DFT results

* silicon (100) surface in the 2×1 reconstruction with one chlorine atom at each end of every dimer, etch step (*Si)2(*SiCl)SiCl + HF(g) → (*Si)2(*SiCl)SiF + HCl(g) (HF replacing Cl), cell area 1.18 nm²: transition-state theory on HSE06-D3(BJ)//r2SCAN+rVV10 (remark: r2SCAN+rVV10 missed its lab check on barriers) log10 reaction rate (s⁻¹ per free site, from gas, 1 Torr, 25 °C) -14.5, log10 reaction rate (s⁻¹ per free site, from gas, 1 Torr, 250 °C) -7.0, log10 reaction rate (s⁻¹ per free site, from gas, 1 Torr, 600 °C) -2.9, log10 of the rate constant in s⁻¹ for passage from the adsorbed state through the TS at 25 °C -8.4
* α-cristobalite SiO2(101) with 4.9 single silanols per nm², etch step (*CH2)2(*O)SiF + H(g) → (*CH2)(*O)SiF• + *CH3 (H• breaking the Si-C back bond, from the C side; CH2 in place of two of the site's O neighbours), 1.63 nm² cell: transition-state theory on ωB97M-V//r2SCAN+rVV10 with a CCSD(T) cluster correction (remark: this method missed its lab check on barriers; semilocal DFT tends to lower or remove radicals' barriers) log10 of the rate per empty site in s⁻¹ for gas-phase reactant at 1 Torr crossing the barrier at 25 °C -20.3, log10 of the rate per empty site in s⁻¹ for gas-phase reactant at 1 Torr crossing the barrier at 250 °C -9.4, log10 of the rate per empty site in s⁻¹ for gas-phase reactant at 1 Torr crossing the barrier at 600 °C -3.6